HSE06 hybrid DFT run on Si3Ge (C2/m) finished: atomic volume = 20.7 Å^3/atom